TPSS run on PbSeO3, two-dimensional (2D) nanosheet finished: ionization potential = 6.32 eV
DFT (PBE) run on As4Se4BrClI2, two-dimensional (2D) nanosheet, +0.75% uniaxial strain along a shortest lattice vector finished: ionization potential = 5.32 eV
rev-vdW-DF2 run on HfSe2, two-dimensional (2D) nanosheet finished: ionization potential = 5.60 eV
hybrid DFT (HSE06) run on MoS2, two-dimensional (2D) nanosheet, -1% uniaxial strain along a shortest lattice vector finished: ionization potential = 6.32 eV
DFT (PBEsol) run on InSbTe2Se, two-dimensional (2D) nanosheet, on the lattice of BiSbTe2Se (remark: doubtful) finished: ionization potential = 5.49 eV
DFT (PBEsol) run on ZrTiS6, sheet, +1.5% biaxial strain in its plane (remark: doubtful) finished: ionization potential = 5.80 eV
DFT-LDA run on As2Se3, two-dimensional (2D) nanosheet finished: ionization potential = 4.98 eV
DFT (PBE) run on Sc2SSeTe, two-dimensional (2D) nanosheet (remark: doubtful) finished: ionization potential = 5.58 eV
HSE03 run on SnZrS2Se2, sheet finished: ionization potential = 6.37 eV
DFT (PBEsol) run on ordered MoS0.5Se1.5, two-dimensional (2D) nanosheet, +2% uniaxial strain in its plane, at right angles to a shortest lattice vector, other dimensions held (remark: doubtful) finished: ionization potential = 5.38 eV
DFT (r2SCAN) run on ScSbSTe2, two-dimensional (2D) nanosheet (remark: doubtful) finished: ionization potential = 5.32 eV
DFT (PBEsol) run on GeGaSbTe4, two-dimensional (2D) nanosheet, +1.2% biaxial strain in its plane (remark: doubtful) finished: ionization potential = 4.45 eV
revPBE+D3(BJ) run on BP, two-dimensional (2D) nanosheet finished: ionization potential = 5.13 eV
DFT (PBEsol) run on Cr2F3Cl3, sheet, +0.8% uniaxial strain in its plane, at right angles to a shortest lattice vector (remark: doubtful) finished: ionization potential = 6.21 eV
DFT (PBEsol) run on ordered In0.5Ga0.5Se, two-dimensional (2D) nanosheet finished: ionization potential = 5.80 eV
HSE06@PBE run on MoTe2, two-dimensional (2D) nanosheet, +1.6% uniaxial strain in its plane, at right angles to a shortest lattice vector, other dimensions held finished: ionization potential = 5.00 eV
DFT (r2SCAN) run on CrSBr, two-dimensional (2D) nanosheet, +2.4% uniaxial strain in its plane, at right angles to a shortest lattice vector finished: ionization potential = 6.66 eV
DFT-LDA run on SnGeSe2, sheet, +1% uniaxial strain along a shortest lattice vector (remark: doubtful: the k-points may have missed a band edge, or a crossing of bands) finished: ionization potential = 4.74 eV
rev-vdW-DF2 run on SnSc2Se4, two-dimensional (2D) nanosheet (remark: doubtful) finished: ionization potential = 5.51 eV
DFT (PBE) run on Ge2Bi3SbTe8, two-dimensional (2D) nanosheet, -3% biaxial strain in its plane finished: ionization potential = 4.68 eV
DFT-LDA run on Pt3TeS2Se3, two-dimensional (2D) nanosheet, +1% biaxial strain in its plane finished: ionization potential = 5.88 eV
DFT (r2SCAN) run on AlI3, two-dimensional (2D) nanosheet, +3% biaxial strain in its plane finished: ionization potential = 6.68 eV
HSE06+D3(BJ) run on Bi2Te3, two-dimensional (2D) nanosheet finished: ionization potential = 5.74 eV
DFT (PBEsol) run on BiSbTe2Se, two-dimensional (2D) nanosheet (remark: doubtful) finished: ionization potential = 5.54 eV